crystal, case, theory, remark, result
F-for-O substitution in the TiN(001)/a-Ta₂O₅/TiN(001) stack (excess O: 5.2 nm⁻²), "d = 2.0 Å from the electrode's outermost plane, interface 1, 1 Ta + 1 Ti coordination, 8.6×10¹³ cm^-2", HSE06, one site in one model; not checked against measurements, "formation energy with EF at the electrode Fermi level, relative to F₂ and O₂ molecules -0.52 eV"
Si on Hf's site in a stack of amorphous HfO2 between TaN(001) electrodes, "2.4 Å from the electrode's outer plane at interface 1, at a site bonded to 1 N + 6 O, 8.0×10¹³ per cm²", HSE06, one site in one model; includes a wider rearrangement of the stack; a hybrid's energy for a metal is a doubtful reference; not checked against measurements, "E^f (electrode Fermi level, μ_Si from Si, μ_Hf from hcp Hf) 2.85 eV"
Cl substituting for O in a TiN(001)/monoclinic ZrO₂(010)/TiN(001) stack carrying 5.5 extra O atoms per nm², "d = 2.1 Å from the electrode's outermost plane, interface 1, 1 Ti + 2 Zr coordination, 9.2×10¹³ cm^-2", PBEsol, one site in one model; not checked against measurements, "formation energy with EF at the electrode Fermi level, relative to Cl₂ and O₂ molecules 2.69 eV"
oxygen monovacancy in a TiN(111)/Hf₀.₅Zr₀.₅O₂ (orthorhombic)/TiN(111) trilayer containing 5.6 surplus O atoms per nm², "in o-Hf₀.₅Zr₀.₅O₂, 7.1 Å from the electrode surface plane at interface 1, 2 Hf + 1 Zr site coordination, areal density 6.3×10¹³ cm⁻²", r2SCAN, one site in one model; not checked against measurements, "formation energy at the Fermi energy of the electrode, using the O₂ molecule as the chemical potential reference 6.33 eV; oxygen scavenging energy of this site, with the O ending as an interstitial in the electrode interior (negative = favorable) 7.46 eV; energy change on transferring O from this site to a pre-existing N vacancy in the gate metal (negative if favorable) 1.40 eV; energy cost of taking O from this site to the nearer interface (negative = energy gain) 1.71 eV"
interstitial oxygen in a stack of amorphous HfO₂ sandwiched between TiN(111) electrodes with 5.2 more O atoms per nm², "depth in electrode 2.5 Å (from interface 1), sheet density 8.6×10¹³ cm⁻²", r2SCAN, one site in one model; only metastable here; includes a wider rearrangement of the stack; not checked against measurements, "formation energy at the Fermi energy of the electrode, using the O₂ molecule as the chemical potential reference 1.09 eV"
hydrogen on oxygen's site in a stack of monoclinic HfO₂(010) sandwiched between Mo(110) electrodes, "d = 1.8 Å from the electrode's outermost plane, interface 1, 2 Hf + 2 Mo coordination, 9.4×10¹³ cm^-2", PBEsol, one site in one model; the defect moves or rebonds away from this site; not checked against measurements, "formation energy with EF at the electrode Fermi level, relative to H₂ and O₂ molecules 3.76 eV"
hydrogen on oxygen's site in a stack of monoclinic HfO₂(010) sandwiched between W(110) electrodes, "d = 1.5 Å from the electrode's outermost plane, interface 1, 1 Hf + 2 W coordination, 9.4×10¹³ cm^-2", LAK, one site in one model; includes another atom's leaving its site; not checked against measurements, "formation energy with EF at the electrode Fermi level, relative to H₂ and O₂ molecules 3.64 eV"
Si doping on the Hf site in an amorphous HfO₂ capacitor stack with Pt(111) electrodes on both sides, "6-fold O-coordinated site in a-HfO₂, 3.2 Å from the electrode's outermost plane at interface 1, 9.9×10¹³ cm⁻²", HSE06, one site in one model; run without spin; a hybrid's energy for a metal is a doubtful reference; not checked against measurements, "E^f (electrode Fermi level, μ_Si from Si, μ_Hf from hcp Hf) 2.68 eV"
La-for-Si substitution in the Mo(110)/a-SiO₂/Mo(110) stack (excess O: 1.8 nm⁻²), "4-fold O-coordinated site in a-SiO₂, 3.9 Å from the electrode's outermost plane at interface 1, 8.9×10¹³ cm⁻²", r2SCAN, one site in one model; the defect moves or rebonds away from this site; includes a wider rearrangement of the stack; not checked against measurements, formation energy at the electrode's Fermi level (against double hcp La and Si) -4.24 eV
an N vacancy in a stack of amorphous Al2O3 between TiN(001) electrodes, "4.2 Å inside the electrode from interface 1, at a site bonded to 6 Ti, 8.6×10¹³ per cm²", PBEsol, one site in one model; not checked against measurements, "formation energy at the Fermi energy of the electrode, using the N₂ molecule as the chemical potential reference 2.71 eV"
Ta vacancy in a stack of monoclinic HfO2(001) between TaC(001) electrodes, "outermost electrode layer at interface 1, site coordinated by 5 C + 1 O, 7.5×10¹³ cm⁻²", PBEsol, one site in one model; not checked against measurements, formation energy at the electrode's Fermi level (against bcc Ta) 4.55 eV
interstitial N in a stack of orthorhombic Hf0.5Zr0.5O2 between W(001) electrodes with 6.0 more O per nm², "outer atomic plane of the electrode at interface 1, 7.5·10¹³ per square centimeter", LAK, one site in one model; far spins add noise; not checked against measurements, "formation energy at the Fermi energy of the electrode, using the N₂ molecule as the chemical potential reference -1.46 eV"
O vacancy (V_O) in an MIM stack of amorphous Al₂O₃ with Ru(0001) electrodes, "3-fold Al-coordinated site in a-Al₂O₃, 5.4 Å from the electrode's outermost plane at interface 1, 10.5×10¹³ cm⁻²", r2SCAN, one site in one model; only metastable here; includes a wider rearrangement of the stack; not checked against measurements, "formation energy at the Fermi energy of the electrode, using the O₂ molecule as the chemical potential reference 6.54 eV; oxygen scavenging energy of this site, with the O ending as an interstitial in the electrode interior (negative = favorable) 7.48 eV; energy cost of taking O from this site to the nearer interface (negative = energy gain) 3.42 eV"
interstitial O in a stack of amorphous Al2O3 between Pt(111) electrodes, "1.5 Å from the electrode's outer plane at interface 2, 9.9×10¹³ per cm²", HSE06, one site in one model; includes a wider rearrangement of the stack; run without spin; not checked against measurements, "formation energy at the Fermi energy of the electrode, using the O₂ molecule as the chemical potential reference -1.16 eV"
interstitial O in a stack of monoclinic HfO2(001) between Ti3AlC(001) electrodes, "4.1 Å inside the electrode from interface 1, 7.5×10¹³ per cm²", PBEsol, one site in one model; not checked against measurements, "formation energy at the Fermi energy of the electrode, using the O₂ molecule as the chemical potential reference -4.17 eV"
Mg-for-Si substitution in the Ru(0001)/a-SiO₂/Ru(0001) stack (excess O: 1.1 nm⁻²), "2.8 Å from the outermost electrode plane at interface 1, site bonded to 4 O, 10.5×10¹³ cm⁻²", HSE06, one site in one model; run without spin; a hybrid's energy for a metal is a doubtful reference; not checked against measurements, formation energy at the electrode's Fermi level (against hcp Mg and Si) 0.89 eV
interstitial O in a stack of amorphous Al₂O₃ between W(110) electrodes with 6.2 more O per nm², "8.6 Å from the electrode's outermost atomic layer at interface 1, in the amorphous Al₂O₃, 8.8×10¹³ cm⁻²", HSE06, one site in one model; includes a wider rearrangement of the stack; a lone defect's would differ; only one void was searched; not checked against measurements, "formation energy at the Fermi energy of the electrode, using the O₂ molecule as the chemical potential reference -3.53 eV"
O_i in a supercell of amorphous Al₂O₃ between TaN(001) electrode slabs, "depth in electrode 2.9 Å (from interface 1), sheet density 8.0×10¹³ cm⁻²", HSE06, one site in one model; the defect moves or rebonds away from this site; includes a wider rearrangement of the stack; not checked against measurements, "formation energy at the Fermi energy of the electrode, using the O₂ molecule as the chemical potential reference -2.02 eV"
Al_Si in the TiN(001)/a-SiO₂/TiN(001) stack with 1.7 excess O per nm², "4-fold O-coordinated site in a-SiO₂, 10.4 Å from the electrode's outermost plane at interface 2, 8.6×10¹³ cm⁻²", HSE06, one site in one model; a lone defect's would differ; a hybrid's energy for a metal is a doubtful reference; not checked against measurements, formation energy at the electrode's Fermi level (against fcc Al and Si) 0.25 eV
Mo on Al's site in a stack of amorphous Al2O3 between Mo(110) electrodes with 6.2 more O per nm², "1.9 Å from the outermost electrode plane at interface 1, site bonded to 5 O, 8.9×10¹³ cm⁻²", PBEsol, one site in one model; includes another atom's leaving its site; includes a wider rearrangement of the stack; not checked against measurements, formation energy at the electrode's Fermi level (against bcc Mo and fcc Al) 1.95 eV
oxygen vacancy in an O-rich W(110)/a-SiO₂/W(110) stack (1.8 additional O per nm²), "2-fold Si-coordinated site in a-SiO₂, 6.0 Å from the electrode's outermost plane at interface 2, 8.8×10¹³ cm⁻²", r2SCAN, one site in one model; not checked against measurements, "formation energy at the Fermi energy of the electrode, using the O₂ molecule as the chemical potential reference 5.58 eV; oxygen scavenging energy of this site, with the O ending as an interstitial in the electrode interior (negative = favorable) 5.99 eV; energy cost of taking O from this site to the nearer interface (negative = energy gain) 1.46 eV"
interstitial-type O defect in an electrode/dielectric/electrode stack of Ru(0001) and amorphous HfO₂, "2.2 Å from the outermost atomic plane of the electrode at interface 1, 10.5×10¹³ cm⁻²", PBEsol, one site in one model; includes a wider rearrangement of the stack; not checked against measurements, "formation energy at the Fermi energy of the electrode, using the O₂ molecule as the chemical potential reference -3.62 eV"
an O vacancy in a stack of amorphous HfO2 and amorphous SiO2 between TiN(001) electrodes with 1.7 more O per nm², "9.0 Å from the electrode's outer plane at interface 2 (with the amorphous SiO2) and 1.8 Å from the boundary between the oxides, in the amorphous SiO2, at a site bonded to 2 Si, 8.6×10¹³ per cm²", HSE06, one site in one model; only metastable here; not checked against measurements, "formation energy at the Fermi energy of the electrode, using the O₂ molecule as the chemical potential reference 5.64 eV; oxygen scavenging energy of this site, with the O ending as an interstitial in the electrode interior (negative = favorable) 7.28 eV; energy change on transferring O from this site to a pre-existing N vacancy in the gate metal (negative if favorable) 1.66 eV; energy cost of taking O from this site to the nearer interface (negative = energy gain) 3.24 eV"